ordered Al₀.₂₅In₀.₇₅P₀.₂₅Sb₀.₆₂₅As₀.₁₂₅ [Cm]
functional: r2SCAN
mean distance from the In site to its 4 nearest neighbours: 2.726 Å

InBiSi2O7 [C2]
functional: r2SCAN
mean distance from the In site to its 4 nearest neighbours: 2.150 Å

InB₃P₃As [Cm]
functional: r2SCAN
mean distance from the In site to its 4 nearest neighbours: 2.394 Å

ordered In₀.₅Al₀.₅P₀.₇₅Sb₀.₂₅ [Cm]
functional: HSE06
mean distance from the In site to its 4 nearest neighbours: 2.634 Å

In₂Ca₃As₄ [C2/m]
functional: r2SCAN
mean distance from the In site to its 4 nearest neighbours: 2.710 Å

ordered InSe₀.₅S₀.₅ [P2₁/m]
functional: r2SCAN+D3(BJ)
mean distance from the In site to its 4 nearest neighbours: 2.635 Å

strontium indate [C2/m]
functional: r2SCAN+D3(BJ)
mean distance from the In site to its 4 nearest neighbours: 2.202 Å